First-principles data

With hybrid DFT (HSE06), we obtain for Bi substituting for Zr in ZrPdSi (space group Pnma) (25% Bi) a calculated energy gap between occupied and unoccupied states of 0.000 eV.

Calculations on Sn substituting for P in HgAsP (space group P3m1, no. 156) (sublattice concentration 1/9) with HSE06+D3(BJ) yield a calculated energy gap between occupied and unoccupied states of 0.000 eV.

With hybrid DFT (HSE06), we obtain for Se substituting for Te (3-fold site) in Sb4Te3 (space group R-3m, no. 166) (16.7% Se doping) a calculated energy gap between occupied and unoccupied states of 0.178 eV.

Calculations on a neutral In interstitial in NiIn2SnO6 (space group R3, no. 146) (supercell size: 40 atoms) with LDA+U (remark: doubtful: the moment doesn't fit the electron count, so bands are partly filled on this k-mesh) yield a calculated energy gap between occupied and unoccupied states of 0.000 eV.

With hybrid DFT (HSE06), we obtain for Pb substituting for Al (13-fold site) in β-Mn3Al9Si (sublattice concentration 1/18) (remark: doubtful: the moment doesn't fit the electron count, so bands are partly filled on this k-mesh) a calculated energy gap between occupied and unoccupied states of 0.000 eV, a total spin moment per cell of 11.24 μB and a largest on-site spin moment of 2.626 μB.

Calculations on Mo8Ga40Ge (space group R-3, no. 148) with DFT (PBEsol) yield a calculated energy gap between occupied and unoccupied states of 0.000 eV.

With DFT (r2SCAN), we obtain for Se substituting for Pb in pyrite-type PbO2 (space group Pa-3) (1 in 8) a calculated energy gap between occupied and unoccupied states of 0.000 eV.

Calculations on In4P2AsSb (space group P3m1) with hybrid DFT (HSE06) (remark: doubtful: the run may have ended in a false, metastable or unconverged electronic or spin state) yield a calculated energy gap between occupied and unoccupied states of 0.043 eV.

With RS-DDH, we obtain for Ni substituting for Zr in m-ZrO2 (sublattice concentration 1/8) a calculated energy gap between occupied and unoccupied states of 2.741 eV.

With DFT (PBEsol), we obtain for Fe substituting for Ga (site 1 of 3) in InGa2As3 (space group Pmm2, no. 25) (sublattice concentration 1/8) (remark: doubtful: the moment doesn't fit the electron count, so bands are partly filled on this k-mesh) a calculated energy gap between occupied and unoccupied states of 0.000 eV.

Calculations on Br substituting for Te (next to 4 Te and 2 Zr) in ZrTe5 (space group Cmcm, no. 63) (sublattice concentration 1/30) with r2SCAN+D3(BJ) yield a calculated energy gap between occupied and unoccupied states of 0.000 eV.

With DFT (LDA), we obtain for Ga6AlAs4Sb3 (space group P1) a calculated energy gap between occupied and unoccupied states of 0.129 eV.